1. tetragonal Ag2F8Mg (I422, no. 97): DFT-PBEsol average volume per atom 12.8 Å³ per atom
2. cubic Ag3HfKTe4 (P-43m, no. 215): DFT (r2SCAN) average volume per atom 35.5 Å³ per atom
3. Sn5CdTe6 (C2/m), +1% uniaxial strain along [010]: PET-OMat-S (machine-learned potential) average volume per atom 32.3 Å³ per atom
4. triclinic FLuO3Se (P-1, no. 2): DFT-PBEsol average volume per atom 15.5 Å³ per atom
5. tetragonal AlFeNi5 (P4/mmm, no. 123): DFT-PBEsol (remark: not the ground state) average volume per atom 11.7 Å³ per atom
6. rhombohedral MnSe8W3 (R-3m, no. 166): r²SCAN+rVV10 average volume per atom 21.3 Å³ per atom
7. rhombohedral ordered Ga0.375Al0.625P0.125As0.875 (R3m, no. 160), 4.5 GPa: hybrid DFT (HSE06) average volume per atom 21.4 Å³ per atom
8. orthorhombic Pb3SeSn2Te4 (Imm2, no. 44): DFT (r2SCAN) average volume per atom 33.0 Å³ per atom